Computed values

PBEsol run on In₂AlN₃ (Cm, #8), neutral missing In atom (site 3 of 4), calculated in a cell of 36 atoms finished: calculated ε(lowest unoccupied) − ε(highest occupied) = 0.000 eV
PBEsol run on Y₅ScN₆ (C2/m, #12), La atom occupying an Y lattice site (site 3 of 3), site fraction 1/15 finished: ΔE_sub = 1.57 eV
HSEsol+SOC run on Sc₃HfCu₂ (P4/mmm, #123), (110) facet, 9.0 Å thick film finished: vacuum work function = 3.42 eV
TASK run on Nb₂MoZn (P4/mmm, #123), (110) facet, 9.2 Å thick film finished: density of electronic states g(E) within roughly 0.2 eV on either side of the Fermi level = 0.676 states/eV per atom